When a Ni-for-Cu substitution in rhombohedral Ba2 Cu2 Rh1 (space group R3̄m, no. 166) (on 1 of 14 sublattice sites) is calculated with r2SCAN, the substitution energy is -0.1 eV.
When an In-for-Pt substitution (next to 3 Se and 3 Te) in trigonal ordered PtSe₁.₂Te₀.₈ (space group P3̄m1, no. 164) (on 1 of 20 sublattice sites) is calculated with PET-OMat-S (machine-learned potential) (remark: doubtful: it includes the strain energy of another functional's geometry), the substitution energy is 0.6 eV.
When a Ga-for-Ge substitution in orthorhombic Bi2 Ge2 Mg1 Pt7 (space group Fmmm, no. 69) (on 1 of 4 sublattice sites) is calculated with optB88-vdW (remark: doubtful: it includes the strain energy of another functional's geometry), the substitution energy is 0.1 eV.
We ran r2SCAN on a Pd-for-Mn substitution in Heusler Co₂MnGa (on 1 of 8 sublattice sites) and found that its substitution energy is 1.0 eV.
When a Sn-for-Bi substitution in ullmannite-type IrBiSe (on 1 of 8 sublattice sites) is calculated with r2SCAN+rVV10 (remark: doubtful), the substitution energy is 0.1 eV.
We ran TM on a Sn-for-Cu substitution in tetragonal copper cadmium germanium selenide (on 1 of 8 sublattice sites) (remark: doubtful: it includes the strain energy of another functional's geometry) and found that its substitution energy is 1.5 eV.
We ran PBEsol on As substituting for Te in Cd3HgSe2Te2 (space group Amm2) (1 in 8) and found that its substitution energy is 1.3 eV.
When a Sb-for-Sn substitution in tetragonal C6 Si5 Sn1 (space group P4̄m2, no. 115) (on 1 of 4 sublattice sites) is calculated with HSE06 (remark: doubtful: it includes the strain energy of another functional's geometry), the substitution energy is 1.6 eV.